crystal  space group  case  theory  remark  result
Ni-site Ti at the commensurate NiAl(110)/3C-SiC(111) heterointerface, Si-terminated on the SiC side  -  interfacial solute density of one atom per 1.16 nm², 10:14 surface cells in coincidence at 10.9°, SiC side strained by 1.4% and -0.6%  RPBE  the same calculation in r2SCAN missed its lab check; an idealized interface, with no sites tried inside the SiC; includes a transfer of charge that parted faces wouldn't have  Rice-Wang change in the work of separation per solute atom (negative if embrittling) (solute on the SiC fracture surface) 1.19 eV
gas-phase GeH<sub>4</sub> activation by Ru(CO)<sub>3</sub> through oxidative addition to yield RuH(GeH<sub>3</sub>)(CO)<sub>3</sub>  -  -  r2SCAN-D4//ωB97X-D3(BJ)  the same calculation in ωB97M-V missed its lab check on transition metals' reaction enthalpies  reaction enthalpy at 298 K -163.6 kJ/mol
a-InZnO (In:Zn = 1:1)  -  In atom (with a share of the trapped electrons; neighbours O at 2.13, 2.14, 2.15 and 2.45 Å; nearest metal Zn at 2.76 Å; 1.9 Å from the defect) at an O vacancy (charge 0; the missing O was bonded to 1 In and 2 Zn; nearest metals Zn at 1.4 Å, Zn at 1.7 Å, In at 1.9 Å, Zn at 3.4 Å and Zn at 3.5 Å)  LAK on r2SCAN geometries  such values missed their lab check, which had only other elements; a learned potential made the glass  quadrupole coupling C_Q of ¹¹⁵In 91 MHz; field-gradient asymmetry η 0.80
Ge(001)-(2×1) with all other surface sites capped by H  -  reaction SiCl4(g) → SiCl3* + Cl* (dissociative adsorption; SiCl3 goes to the Ge atom and Cl to the Sn atom) at neighbouring atoms of two dimers in one row (bare Ge and bare Sn), 2.56 nm² supercell  r2SCAN+rVV10  not checked against measurements  adsorption energy before reaction (negative if bound) -0.45 eV; reaction energy (from the separated reactants to the product) -1.80 eV
Ni3Si  Pm-3m  Fe on Si's site  PBEsol on r2SCAN geometries  not checked against measurements  solution energy (against bulk Fe and bulk Si) 2.24 eV
InGaZnO<sub>4</sub> in the R3m structure with 11.1% V occupancy of the Zn positions (dopant density 1.4×10²¹ cm⁻³)  -  non-SOC calculation, crystal with distinct Ga and Zn layers, ordered array of charge-neutral dopants, undoped lattice constants from r2SCAN  LAK on r2SCAN geometries  not checked against measurements  dopant scattering potential for electrons (rms matrix element times cell volume, between states 0.73 Å⁻¹ apart and 1.51 eV from the band edge) 24 eV Å³
gas-phase ion-pair formation e⁻ + MgPh2 → MgPh⁺ + Ph⁻ + e⁻  -  -  B2GP-PLYP-D3(BJ)//ωB97X-D3(BJ)  not checked against measurements  thermochemical threshold energy at 0 K 8.60 eV
the reaction HCOOH* → COOH* + H* on Ir(211) precovered with 1.8 CH2CHCH2 per nm²  -  1.09 nm² cell  harmonic transition-state theory on RPBE//rev-vdW-DF2  -  log10 of the forward rate constant in s⁻¹ (200 °C) 11.7; log10 of the forward rate constant in s⁻¹ (300 °C) 11.9; log10 of the forward rate constant in s⁻¹ (400 °C) 12.1; log10 of the backward rate constant in s⁻¹ (300 °C, per site at unit coverages) 2.3
single Zr dopant replacing a host atom 4.0 Å under the Rh(110) surface  -  -  r2SCAN+rVV10 on rescaled rev-vdW-DF2 geometries  the same calculation in rev-vdW-DF2 missed its lab check on pure metals  substitution energy (Zr taken from solid Zr, Rh returned to solid Rh) -2.49 eV; segregation energy (from the like site 5.2 Å deep, negative if this site is favored) -0.16 eV
adsorbed In atom (In_ad) on free-standing monolayer 1T-PtS<sub>2</sub>  -  -  HSE06 hybrid DFT  a hybrid suits the metal reservoir poorly; not checked against measurements  formation energy when neutral (from solid In) 0.79 eV
elementary step CHCHCHCHC* + * → CCHCHCHC* + H* on Pt(111)  -  -  RPBE//rev-vdW-DF2  not checked against measurements  reaction energy (each species adsorbed separately) -0.37 eV
W substituting for Ga, with H added, near the a-HfO<sub>2</sub>/a-InGaZnO<sub>4</sub> interface  -  in the amorphous InGaZnO<sub>4</sub>, 6.1 Å away from interface 1  HSE06 hybrid DFT  one site in one model  net spin moment (charge state +3) 1 μB; largest Hirshfeld spin of one atom, on W (charge state +3) 0.74 μB
C  Fd-3m  N on C's site next to Sn on C's site, charge +1  r2SCAN meta-GGA  such values missed their lab check; one k-point can split like atoms by about 0.3 eV  initial-state C 1s binding-energy shift from the perfect crystal (mean over 3 atoms 1.9 Å from the defect's centre) 2.28 eV; initial-state C 1s binding-energy shift from the perfect crystal (mean over 3 atoms 2.4 Å from the defect's centre) -0.41 eV; initial-state C 1s binding-energy shift from the perfect crystal (mean over 6 atoms 2.6 Å from the defect's centre) 1.13 eV; initial-state C 1s binding-energy shift from the perfect crystal (mean over 3 atoms 3.1 Å from the defect's centre) 0.83 eV
orthorhombic antipolar HfO<sub>2</sub> (space group No. 61, Pbca) containing scandium on 12.5% of its cation sites and charge-balancing oxygen vacancies on 3.12% of its O sites  -  epitaxially strained to the (111) plane of the polar phase at -2% biaxial strain, in its own lowest-energy orientation, single Hf<sub>28</sub>Sc<sub>4</sub>O<sub>62</sub> SQS  r2SCAN+rVV10  -  mean Bader charge of Sc 2.12 e; mean Bader charge of Hf 2.72 e; mean Bader charge of O -1.36 e
beta-Ga<sub>2</sub>O<sub>3</sub>  -  substitutional lithium impurity at the gallium site (Li<sub>Ga</sub>), charge +1, spin 3/2, on the Ga site with 4 O at a mean 1.84 Å, about Cs symmetry, nucleus: Ga with 6 O at 1.93 to 2.06 Å, 2.03 Å from the atom with the most spin, mean of 2 alike  PBEsol on HSE06 geometries  the ground state is unsure  quadrupole coupling eQVzz/h of ⁶⁹Ga 11.3 MHz; net spin on the atom (in its Voronoi cell) -0.007 electrons
gas-phase dissociation SbMe2Ph → SbMePh + CH3  -  -  CCSD(T)//ωB97X-D3(BJ)  not checked against measurements  bond dissociation energy at 0 K 2.46 eV
the reaction SiH3N(CH3)2* → N(CH3)2* + SiH3* on Ni/Si-terminated NiSi(111) precovered with 1.9 acac per nm²  -  1.54 nm² cell, acac: acetylacetonate  RPBE//rev-vdW-DF2  an adsorbed state may be short-lived; no saddle, and the path may rise further; the reactant is unbound in this method, so this means little  energy of the proposed path's top above the adsorbed reactant 0.68 eV
breaking of the boron–oxygen bond of B(OH)<sub>2</sub>–OSi(OH)<sub>3</sub>, a molecular model of borosilicate glass, by the F⁻ anion in water  -  without additional explicit water molecules, etchant 1 mol L⁻¹, associative route  ωB97M-V/SMD//B3LYP-D4  this method missed its lab check; with so few waters the separated reactants lie too high, so the etchant seems too reactive  Gibbs energy of the reactant complex relative to the separated reactants (25 °C) -60.6 kJ/mol; Gibbs energy of the first transition state relative to the separated reactants (B-F forms, 25 °C) -27.9 kJ/mol; Gibbs energy of the intermediate relative to the separated reactants (adduct, 25 °C) -69.1 kJ/mol; Gibbs energy of the second transition state relative to the separated reactants (B-O breaks, 25 °C) 13.3 kJ/mol; Gibbs energy of the product complex relative to the separated reactants (25 °C) -29.7 kJ/mol
oxygen interstitial (O_i) in a-In-Ga-Zn-O with In:Ga:Zn = 3:2:1  -  site in which it sits as a peroxide ion with charge 0, the two O atoms having In neighbours at 2.28, 2.43, 2.49 Å and at 2.14, 2.20, 2.43 Å respectively  r2SCAN meta-GGA  a learned potential made the glass; not checked against measurements, and a related check on crystals missed; a single hole may be bound too weakly; one site in one model; a lower form of another sort isn't counted; the holes would rather be in the valence band  effective correlation energy U -0.57 eV
In-Ga-Zn oxide (amorphous, 3:1:1 metal atomic ratio)  -  O atom (of a hydroxyl; neighbours In at 2.18 Å (which has 6 O), In at 2.23 Å (5 O), In at 2.32 Å (5 O); H at 0.998 Å; 1.0 Å from the defect) at interstitial H (charge +1; as a hydroxyl; nearest metals In at 2.6 Å, Ga at 2.7 Å, In at 2.7 Å, In at 2.9 Å and In at 3.0 Å), broadening of 1 eV, energy axis shifted so the ZnO peak matches experiment  r2SCAN with a full core hole  such values missed their lab check; a learned potential made the glass  onset of the O K-edge absorption (where the cross-section reaches 0.25 Mb) 533.23 eV; centroid of the O K-edge absorption (over 528 to 548 eV) 539.50 eV; peak energy of the O K-edge absorption (1st of 3 peaks) 534.4 eV; peak energy of the O K-edge absorption (2nd of 3 peaks) 537.9 eV; peak energy of the O K-edge absorption (3rd of 3 peaks) 539.6 eV
initially clean Cu(111) surface with O at a coverage of 9.1 × 10¹⁴ cm⁻²  -  recoil ejection of O from the surface, outward normal impulse on the oxygen atom, bound to the surface via 4 copper neighbors and recessed 1.45 Å from the highest atom, recoil energy 7.426 eV, one trajectory in a 0.66 nm² cell at 0 K  r2SCAN molecular dynamics  -  force pulling the O back (at 57.93 fs) 0.56 eV/Å; force pulling the O back (at 70.76 fs) 0.33 eV/Å; force pulling the O back (at 86.72 fs) 0.07 eV/Å
amorphous In-Ga oxide (In:Ga = 1:5)  -  O atom (bonded to 2 In and 1 Ga; 3.45 Å from the defect) at an O vacancy with one H 2.9 Å away (charge -1; as H on metal; the missing O was bonded to 4 Ga; the metals nearest to the vacant site are Ga at 1.4 Å, Ga at 1.5 Å, Ga at 2.4 Å, Ga at 3.5 Å and Ga at 3.8 Å)  LAK on r2SCAN geometries  such values missed their lab check; a learned potential made the glass; metals trap two of the electrons, and in HSE06 such forms are almost never as stable as charge +1  quadrupole coupling C_Q of ¹⁷O 4.75 MHz
Pd_Ir in a-Ir<sub>45</sub>Ta<sub>55</sub>  -  averaged over the different sites  RPBE on r2SCAN geometries  the same calculation in r2SCAN missed its lab check; a learned potential made the glass; only 2 sites gave a value; sites were chosen for an easy hop of the host's atom  activation energy of the vacancy hop relative to Ir's own (barrier difference less binding) -0.21 eV
cleavage of the Si–N bond by aqueous F⁻ in the SiF<sub>3</sub>-NHBH<sub>2</sub> cluster model of SiBN  -  3 additional explicit water molecules, 1 M etchant, associative mechanism  ωB97M-V/SMD//B3LYP-D4  this method missed its lab check; ωB97M-V's Si-N barriers are far below those from measured etch rates  Gibbs energy barrier at 25 °C (largest rise from the reactants or any minimum reached first) 76.3 kJ/mol; log10 of the Eyring rate per bond in s⁻¹ (25 °C, 1 mol/L of etchant) -0.6; log10 of the second-order Eyring rate constant per bond in L mol⁻¹ s⁻¹ (25 °C, dilute limit) 4.9